{"formula": "non-crystalline In-Ga oxide of metal composition In:Ga = 1:5", "case": "O atom (bonded to 2 In and 2 Ga; 2.84 Å from the defect) at interstitial H (charge +1; as a hydroxyl; nearest metals Ga at 2.3 Å, Ga at 2.4 Å, Ga at 2.5 Å, In at 3.1 Å and In at 3.2 Å)", "xc": "LAK on r2SCAN geometries", "remark": "such values missed their lab check; a learned potential made the glass", "nuclear quadrupole coupling constant C_Q of ¹⁷O [MHz]": 1.99}
{"formula": "a-In2O3", "case": "O atom (bonded to 3 In at 2.05 to 2.12 Å), defect-free, quenched sample 2", "xc": "LAK on r2SCAN geometries", "remark": "such values missed their lab check; a learned potential made the glass", "nuclear quadrupole coupling constant C_Q of ¹⁷O [MHz]": 4.76}